crystal; space group; system; method; remark; result
monoclinic zirconium oxide; -; Ca-Hf pair (Ca(Zr)–Hf(Zr)), charge -2; r2SCAN meta-GGA; such values missed their lab check; "initial-state O 1s binding-energy shift from the perfect crystal (one atom 3.0 Å from the defect's centre, the lower in value of 2 sorts there) -0.70 eV; initial-state O 1s binding-energy shift from the perfect crystal (one atom 3.0 Å from the defect's centre, the higher in value of 2 sorts there) -0.35 eV; initial-state O 1s binding-energy shift from the perfect crystal (one atom 3.4 Å from the defect's centre) -0.88 eV; initial-state O 1s binding-energy shift from the perfect crystal (one atom 3.9 Å from the defect's centre) -0.35 eV; initial-state O 1s binding-energy shift from the perfect crystal (one atom 4.0 Å from the defect's centre) -0.26 eV; initial-state O 1s binding-energy shift from the perfect crystal (mean over 2 atoms 4.1 Å from the defect's centre) -0.72 eV"
α-Al2O3; R-3c; F on O's site next to La on Al's site, charge +1; r2SCAN meta-GGA; such values missed their lab check; "initial-state O 1s binding-energy shift from the perfect crystal (one atom 3.4 Å from the defect's centre, the 2nd highest in value of 3 sorts there) 0.45 eV; initial-state O 1s binding-energy shift from the perfect crystal (one atom 3.4 Å from the defect's centre, the highest in value of 3 sorts there) 0.68 eV; initial-state O 1s binding-energy shift from the perfect crystal (one atom 3.6 Å from the defect's centre, the lower in value of 2 sorts there) 0.40 eV; initial-state O 1s binding-energy shift from the perfect crystal (one atom 3.6 Å from the defect's centre, the higher in value of 2 sorts there) 0.46 eV; initial-state O 1s binding-energy shift from the perfect crystal (one atom 3.9 Å from the defect's centre, the lower in value of 2 sorts there) 0.40 eV; initial-state O 1s binding-energy shift from the perfect crystal (mean over 2 atoms 3.9 Å from the defect's centre, the higher in value of 2 sorts there) 0.61 eV"
ordered Hf0.5Zr0.5O2; Pc; C-Sr pair (C(O)–Sr(Hf)), polar orthorhombic phase, Hf and Zr in alternate (001) planes, charge -2, on the O site with 2 Hf at 2.12 to 2.24 Å and 2 Zr at 2.15 to 2.26 Å; r2SCAN meta-GGA; such values missed their lab check; "initial-state O 1s binding-energy shift from the perfect crystal (one atom 2.4 Å from the defect's centre, the lower in value of 2 sorts there) -0.68 eV; initial-state O 1s binding-energy shift from the perfect crystal (one atom 2.4 Å from the defect's centre, the higher in value of 2 sorts there) -0.45 eV; initial-state O 1s binding-energy shift from the perfect crystal (one atom 2.7 Å from the defect's centre) -0.64 eV; initial-state O 1s binding-energy shift from the perfect crystal (one atom 2.8 Å from the defect's centre, the lower in value of 2 sorts there) -0.11 eV; initial-state O 1s binding-energy shift from the perfect crystal (one atom 2.8 Å from the defect's centre, the higher in value of 2 sorts there) 1.26 eV; initial-state O 1s binding-energy shift from the perfect crystal (one atom 3.0 Å from the defect's centre) -0.72 eV"
beta-gallia; C2/m; Al-Ge pair (Al(Ga)–Ge(Ga)), charge +1, on the Ga site with 6 O at 1.94 to 2.07 Å and the Ga site with 4 O at 1.84 to 1.87 Å; r2SCAN meta-GGA; such values missed their lab check; "initial-state O 1s binding-energy shift from the perfect crystal (one atom 0.8 Å from the defect's centre) 0.95 eV; initial-state O 1s binding-energy shift from the perfect crystal (mean over 2 atoms 2.2 Å from the defect's centre, the lower in value of 2 sorts there) 0.18 eV; initial-state O 1s binding-energy shift from the perfect crystal (one atom 2.2 Å from the defect's centre, the higher in value of 2 sorts there) 1.02 eV; initial-state O 1s binding-energy shift from the perfect crystal (one atom 2.9 Å from the defect's centre, the lower in value of 2 sorts there) 0.16 eV; initial-state O 1s binding-energy shift from the perfect crystal (one atom 2.9 Å from the defect's centre, the higher in value of 2 sorts there) 0.31 eV; initial-state O 1s binding-energy shift from the perfect crystal (one atom 3.0 Å from the defect's centre) 1.06 eV"